Computed values

- rhombohedral PbSnO3 (R-3), Al atom occupying a Sn lattice site, 1 of 8 replaced: DFT-r2SCAN lattice parameter a 5.393 angstrom, c lattice constant 20.02 angstrom, ⟨d⟩ from the doped site to its 6 NNs 1.931 angstrom, ΔV_atom/V_atom -3.416 %
- tetragonal BaIr4In6 (I-42m): DFT-r2SCAN heat of formation -0.30 eV/atom
- tetragonal Mg4IrZn (I4/mcm), Co atom occupying an Ir lattice site, 1 of 8 replaced: DFT-r2SCAN lattice parameter a 6.436 angstrom, c lattice constant 10.99 angstrom, ⟨d⟩ from the doped site to its 10 NNs 2.665 angstrom, ΔV_atom/V_atom -0.509 %
- rhombohedral CaHgI2(11-20) (R-3m), film thickness 19.7 Å: DFT-r2SCAN calculated VBM–CBM gap 3.35 eV
- Ta2Nb4As3P3 (P1), Hf substituting for Nb (site 3 of 4), 1 in 16: PET-OMat-S (machine-learned potential) substitution energy E_sub -0.49 eV
- TaV3Fe4P4 (Pm): AM05 calculated VBM–CBM gap 0.00 eV
- IrRh4, (110) film, about 8 Å thick ({210} on the underlying cubic axes), with Pt for the outermost Rh: DFT (LDA) electron work function 5.40 eV
- monoclinic HfTaSn2S8 (C2/m), Bi atom occupying a Sn lattice site, 1 of 4 replaced: OFR2 (remark: doubtful: it includes the strain energy of another functional's geometry) substitution energy E_sub 1.38 eV
- orthorhombic ordered BeHgS0.5Te1.5 (Pmm2), Mg atom occupying a Be lattice site (next to 4 Te), 1 of 8 replaced: DFT-r2SCAN calculated widest band gap in the vicinity of the Fermi level 0.568 eV, calculated energy gap between occupied and unoccupied states 0.568 eV
- tetragonal La2Zn5Al3 (P-4m2), neutral vacant Al site (4-fold site), 40-atom simulation cell: SOGGA density of states N(E) averaged over approximately E_F ± 0.4 eV 0.520 states/eV per atom
- tetragonal TiSiC2 (P-4m2): PBEsol+DMFT highest long-lived on-site d-electron moment in the paramagnetic (PM) phase 0.064 μB, largest instantaneous d-shell magnetic moment 1.441 μB
- zinc-blende HgSe (F-43m), Ni substituting for Hg, 1 in 16: SCAN+rVV10 total spin magnetic moment of the cell 2.074 μB, max. atomic spin moment m_s 1.223 μB
- BaMg2AgZn (I4mm), (100) surface, 6.8 Å film: rev-vdW-DF2 (remark: doubtful) density of states N(E) averaged over approximately E_F ± 0.2 eV 0.733 states/eV per atom
- rhombohedral Tl2MnSnCl6(11-20) (R-3), film thickness 14.8 Å: DFT-HSE06 (remark: not the ground state; doubtful: the result may have an error that comes from the set-up or the analysis) max. atomic spin moment m_s 4.574 μB
- Ti3MoAl2 (Cmmm): DFT-PBEsol atomic volume 15.6 Å3/atom
- monoclinic K2Na2PdPtAs4 (C2/m): rev-vdW-DF2 (remark: doubtful: it includes the strain energy of another functional's geometry) ΔE_mix vs. Cmcm KNaPdAs2 and Cmcm KNaPtAs2 -2.643 meV/atom